Calculated properties

| crystal | space group | system | functional | remark | result |
|---|---|---|---|---|---|
| RbBaFe3O6 | C2221 | couplings: orders-hse06, transition: Néel, kelvin: 300 | HSE06 fit to orders, Monte Carlo | classical, and 1240 K with the quantum factor | Néel temperature by the fit to orders in HSE06 883 K |
| YIn3O3 | P6/mmm | - | DFT (r2SCAN) | - | density 5.20 g/cm³; energy above competing phases 186 meV/atom; cohesive energy 4.69 eV/atom; states at Fermi level 0.14 per eV per atom |
| K2SrTc2O5F2 | I4/mmm | - | hybrid DFT (HSE06) | - | theoretical band gap 2.59 eV |
| MnTcO3 (01-15) | R3c | - | DFT (r2SCAN) | may be polar | surface energy 1.43 J/m2 |
| ThFe2GeC | P63/mmc | - | DFT (r2SCAN) | - | density 8.81 g/cm³; energy above competing phases 167 meV/atom; cohesive energy 5.56 eV/atom; states at Fermi level 0.56 per eV per atom |
| Li6Mn2O5F3 | C2/m | - | r²SCAN+U | - | volume 8.4 Å³/atom |
| LaFeGeO5 | C2/c | - | hybrid DFT (HSE06) | - | theoretical least direct gap 3.47 eV; theoretical band gap with spin-orbit coupling 3.47 eV |
| PaPt2Sn | P63/mmc | - | DFT (LDA) | - | volume 19.7 Å³/atom |
| Sr2WO4S | P-1 | - | DFT (r2SCAN) | - | net magnetic moment 0.00 μB/atom |
| Mg2Si2Te5S | P2 | - | r²SCAN+rVV10 | - | net magnetic moment 0.00 μB/atom |
| ZrMnSi | Pnma | double counting: fixed, bands: pbesol, kelvin: 600 | PBEsol+DMFT at 600 K with a fixed double counting, paramagnetic | - | paramagnet's gap by DMFT 0.0 eV; paramagnet's largest lasting local moment along one axis by DMFT 2.30 μB; largest instantaneous local moment along one axis by DMFT 2.89 μB |
| ordered AlSe0.5S1.5 | P-1 | no spin | r²SCAN+rVV10 | - | density 2.91 g/cm³; cohesive energy 4.10 eV/atom; states at Fermi level 0.453 per eV per atom |
| CmCoSi | Pnma | - | DFT (r2SCAN) | - | density 10.89 g/cm³; energy above competing phases 63 meV/atom; cohesive energy 4.94 eV/atom; states at Fermi level 0.47 per eV per atom |
| PdGa2Se4 | C2/m | - | r²SCAN+rVV10 | - | formation energy -0.54 eV/atom |
| RePdP2 | P2/m | - | r²SCAN+rVV10 | - | net magnetic moment 0.00 μB/atom |
| Hg3AuSi2OF13 | P1 | - | HSEsol | - | formation energy -2.21 eV/atom |
| Ni5GeO4(BO3)2 | P21/c | - | r²SCAN+U | - | formation energy -1.76 eV/atom |
| Zn2InO4 | P-1 | - | r²SCAN+rVV10 | - | density 5.73 g/cm³; energy above competing phases 81 meV/atom; cohesive energy 4.04 eV/atom |
| BaBiSnF7 | P-1 | - | DFT (r2SCAN) | - | volume 16.7 Å³/atom |
| RbSrBr3 | Cmcm | - | DFT (r2SCAN) | - | net magnetic moment 0.00 μB/atom |
| Mn5FeCo4 | P4/mmm | - | DFT (r2SCAN) | - | formation energy -0.06 eV/atom |
| LiCaP | P63/mmc | - | DFT (r2SCAN) | - | volume 19.2 Å³/atom |
| CaMgZr2N4 | R-3m | - | hybrid DFT (HSE06) | - | theoretical least direct gap 2.58 eV |
| arsenopyrite-type FeAsTe (11-1) | - | - | DFT (r2SCAN) | - | work function 4.84 eV |
| Ti3Ta2N4 | C2 | - | DFT (r2SCAN) | - | bulk modulus 290 GPa |
| LaIrAs | I41md | - | revTPSS | - | volume 21.7 Å³/atom |
| Sc2V3Sb4 | Cm | - | r²SCAN+rVV10 | - | density 6.15 g/cm³; energy above competing phases 53 meV/atom; cohesive energy 4.43 eV/atom; states at Fermi level 0.32 per eV per atom |
| CoGaAl | Imma | - | DFT (r2SCAN) | - | theoretical band gap 0.00 eV |
| Mn2Hf3MoN3 | P4/mmm | - | DFT (r2SCAN) | - | formation energy -1.21 eV/atom |
| Fe6Ta4O19 | P-31m | transition: Néel | HSE06 fit to orders | - | Curie-Weiss temperature by the fit to orders in HSE06 -1285 K |
| BaMnO2 | I-42d | - | DFT (r2SCAN) | - | density 5.65 g/cm³; energy above competing phases 118 meV/atom; cohesive energy 5.05 eV/atom |
| La5Si3O | I4/mcm | - | DFT (r2SCAN) | - | density 5.62 g/cm³; energy above competing phases 18 meV/atom; cohesive energy 5.32 eV/atom; states at Fermi level 0.68 per eV per atom |